Simulation summary

SiO$_{2}$(101) surface (α-cristobalite) bearing 4.9 OH/nm² as single silanols, reaction O-H* + SiHCl3 → O-SiHCl2* + HCl (first ligand exchange), 1.63 nm² cell
functional: ωB97M-V//r2SCAN+rVV10 with a CCSD(T) cluster correction
remark: r2SCAN+rVV10 missed its lab check on barriers
E$_{a}$ (relative to the adsorbed state): 0.86 eV
TS energy vs. separated reactants: 0.41 eV
ΔE‡_rev (adsorbed products): 1.24 eV
maximum uphill energy along the full pathway through desorption, from any state to any later one: 0.86 eV

Cl-passivated Si(111), reaction AsH3(g) + Cl* → AsH2* + HCl(g) (exchange with a surface group; the two bonds swap partners) at a surface Si atom, 1.15 nm² cell
functional: RPBE//r2SCAN+rVV10
remark: not checked against measurements
forward barrier from the adsorbed state: 3.25 eV
energy of the transition state with respect to the infinitely separated reactants: 3.32 eV
ΔE‡_rev (adsorbed products → TS): 2.77 eV
maximum rise in energy from any state to a later one on the full reaction and desorption profile: 3.32 eV

adsorbate-free Si(001)-(2×1), reaction C2H4(g) → C2H4* (addition to dangling bonds; one C atom bonds to each site) at neighbouring atoms of two dimers in one row (bare Ge and bare Ge), 2.36 nm² cell
functional: HSE06-D3(BJ)//r2SCAN+rVV10
remark: r2SCAN+rVV10 missed its lab check on barriers; a state with two lone dangling bonds may have a lower, spin-polarized form
E$_{a}$ (relative to the adsorbed state): 0.32 eV
TS energy vs. separated reactants: -0.43 eV
reverse reaction barrier: 0.98 eV

amorphous Si$_{3}$N$_{4}$ film surface with NH$_{2}$ and NH site densities of 4.3 and 4.3 nm⁻², respectively, reaction iPrOH → OiPr* + H* (by O-H scission, opening one of the surface's Si-N bonds; iPrOH = isopropanol), 1.16 nm² cell
functional: optB88-vdW//r2SCAN+rVV10
remark: r2SCAN+rVV10 missed its lab check on barriers; its edge-sharing tetrahedra may be unusually reactive; one patch of a glass that a learned potential made; the slab has a lower form
activation energy E$_{a}$ referenced to the adsorbed state: 1.28 eV
apparent activation energy relative to the separated reactants: 0.33 eV

bare TiN(100), reaction acetone → C3H5O* + H* (by C-H scission, on the surface's metal atoms), 1.16 nm² cell
functional: rev-vdW-DF2//r2SCAN+rVV10
remark: r2SCAN+rVV10 missed its lab check on barriers
activation energy E$_{a}$ referenced to the adsorbed state: 1.00 eV
apparent activation energy relative to the separated reactants: 0.04 eV